DFT results

The (10-10) facet of Mo2FeKO8 [P-3m1, No. 164] (film thickness 9.8 Å) was studied in LDA+U, where its largest atomic spin magnetic moment equals 3.219 μ_B. Within LDA, GdRbO2 [R-3m, No. 166] is found to have a largest atomic spin magnetic moment of 6.829 μ_B. Within BEEF-vdW, Ba8Te4PS15 [Cm] is found to have a largest atomic spin magnetic moment of 0.238 μ_B. Within PBE0, a Ru dopant on a Ta site in double perovskite TaYSr2O6 (1 of 4 replaced) (remark: doubtful: differences from other cells or methods may come from unequal k-meshes, smearings or other settings) is found to have a largest atomic spin magnetic moment of 1.885 μ_B. Within HSE06, the (11-20) surface of InZnVF6 [P312] (8.0 Å film) is found to have a largest atomic spin magnetic moment of 1.644 μ_B. Within HSE12, the (110) facet of CrKCs2Br6 [Fm-3m, No. 225] (film thickness 7.9 Å) is found to have a largest atomic spin magnetic moment of 3.031 μ_B. The (100) facet of CoBaTe2O8 [C2/m, No. 12] (film thickness 4.2 Å) was studied in HISS, where its largest atomic spin magnetic moment equals 0.897 μ_B. NpLi3O4 [Fmmm, No. 69] was studied in PBEsol+SOC (remark: doubtful: the moment doesn't fit the electron count, so bands are partly filled on this k-mesh), where its largest atomic spin magnetic moment equals 1.806 μ_B and its highest atom-resolved orbital moment mL in absolute value equals 1.493 μ_B. Pu2O2S [P-3m1, No. 164] was studied in r²SCAN, where its largest atomic spin magnetic moment equals 4.928 μ_B. The (0001) facet of CuFeO3 [R-3, No. 148] (film thickness 4.5 Å) was studied in PBEsol (remark: not the ground state), where its largest atomic spin magnetic moment equals 1.910 μ_B. Within r²SCAN, CrCaNaH6 [F-43m, No. 216] is found to have a largest atomic spin magnetic moment of 2.192 μ_B. Within r²SCAN, the (110) surface of HoCu2In [Fm-3m] (4.6 Å film) is found to have a largest atomic spin magnetic moment of 3.577 μ_B.